Computed values

EuMgPd (space group Pnma) was studied in BEEF-vdW, where its ΔHf equals -0.61 eV/atom.

CuSbAs2 (space group P21/c) was studied in DFT-r2SCAN, where its ΔHf equals 0.03 eV/atom.